{"formula": "bare Pt(111)", "case": "reaction Hf(NMe2)4 → C8H23HfN4* + H* (by C-H scission; Hf(NMe2)4 = tetrakis(dimethylamido)hafnium) at a full inhibitor layer of acetylacetone (enol) (bound by Hacac → C5H7O2* + ½ H2; 2.4 per nm²), 1.67 nm² cell, gas at 10 Pa", "xc": "transition-state theory on rev-vdW-DF2//r²SCAN+rVV10", "remark": "not checked against measurements; assumes that the H is carried off; with estimated vibrations", "log10 of the net turnover frequency in s⁻¹ at 150 °C, neglecting competing reactions": -4.6, "log10 of the net turnover frequency in s⁻¹ at 250 °C, neglecting competing reactions": -4.9, "log10 of the net turnover frequency in s⁻¹ at 350 °C, neglecting competing reactions": -5.0}
{"formula": "o-HfO2", "sg": "No. 29", "case": "hydrogen–oxygen complex (H_i–O_i), charge-state-specific ground-state geometry", "xc": "HSE06", "remark": "not checked against measurements", "lowest principal value of the force dipole tensor at defect charge q = +1, Fermi level at the top of the valence band (positive when it dilates the crystal) [eV]": 4.3, "intermediate principal double-force moment of the defect (elastic dipole, positive = expansive), charge +1, Fermi level at the top of the valence band [eV]": 10.8, "largest principal value of the elastic dipole tensor in charge state +1 with the Fermi level at the VBM (positive for lattice expansion) [eV]": 20.2}
{"formula": "aqueous oxidation of the Si-H bond of Si(NH2)3-H (a cluster model of hydrogen-rich nitride or polysilazane) by peracetic acid", "case": "explicit solvation by 3 extra waters, 1 molar etchant, oxidation in more than one elementary step", "xc": "ωB97M-V/C-PCM//B3LYP-D4", "remark": "this method missed its lab check; the vibrations don't confirm a saddle", "relative Gibbs energy of TS1 (Si-O formation, 25 °C, separated reactants taken as zero) [kJ/mol]": 28.3}
{"formula": "Ti substituting for Zn at the 180° domain wall on (21-30) in wurtzite ZnO", "case": "stepped IDB* (a kink each 2½ cells), propagating through movement of those kinks, net defect charge +2, one defect in each 89 Å² of wall", "xc": "LDA on r²SCAN+rVV10 geometries", "remark": "not checked against measurements; uncorrected for its images' field, which can attract the wall", "binding energy between defect and domain wall, Eb > 0 for attraction [eV]": 0.146, "magnitude of ΔE between the domains on either side of the wall [eV]": 0.000}
{"formula": "CoSi2(111) without adsorbates, its outer trilayer consisting of one Co plane between two Si planes", "case": "surface Si atom (bonded to 3 Co, and to N of the adsorbate; 0.2 Å above the adsorbate-free surface's top heavy atom) beside intact adsorbed Co(CO)3(NO), at a coverage of 0.91/nm²", "xc": "PBEsol ΔSCF on r²SCAN+rVV10 geometries", "remark": "its lab check passed, but had no case like this; at best metastable, as a reacted form is lower", "BE(Si 2p3/2) relative to the Fermi edge with single-line experimental calibration [eV]": 99.52, "Si 2p3/2 CLS relative to the substrate component [eV]": -0.05}
{"formula": "amorphous In-Ga-Zn-O (In:Ga:Zn = 5:1:3)", "case": "O atom (neighbours Zn at 1.98 Å (which has 6 O), In at 2.07 Å (6 O), In at 2.11 Å (6 O)), no defects, quench #1, broadening = 1 eV, energy calibrated to expt. ZnO peak", "xc": "r²SCAN with half a core hole", "remark": "not checked against measurements; a learned potential made the glass", "O K-edge absorption cross section at the 1st of 5 peaks [Mb]": 0.90, "oxygen K-edge photoabsorption cross section at peak 2 of 5 [Mb]": 0.76, "σ_peak (O K-edge XAS, peak 3 of 5) [Mb]": 0.76, "σ_abs at the 4th of 5 O K-edge maxima [Mb]": 0.73, "σ_abs at the 5th of 5 O K-edge maxima [Mb]": 0.76}
{"formula": "surface reaction Mo(CH3C(O)CHC(CH2)O)_ads → Mo_ads + CH3C(O)CHC(CH2)O_ads on Mo(111)", "xc": "harmonic transition-state theory on optB88-vdW//rev-vdW-DF2", "remark": "the same calculation in rev-vdW-DF2 missed its lab check on barriers; the barrier may be far too high, as the path may not begin at the reactant's lowest pose", "log10(kf/s⁻¹) at 200 °C": 9.5, "log10(kf/s⁻¹) at 300 °C": 10.2, "log10(kf/s⁻¹) at 400 °C": 10.7, "common logarithm of the rate constant of the back reaction in s⁻¹ per site, at 300 °C and unit coverages": 10.3}
{"formula": "gaseous TaCl5(CO)", "case": "name: carbonylpentachlorotantalum", "xc": "r²SCAN-D4//ωB97X-D3(BJ)", "remark": "not checked against measurements", "ionization energy without geometry relaxation [eV]": 10.19, "adiabatic ionization energy (AIE) [eV]": 9.89, "EA_vert [eV]": 2.17, "adiabatic electron affinity [eV]": 2.83, "VDE of the anion [eV]": 3.20}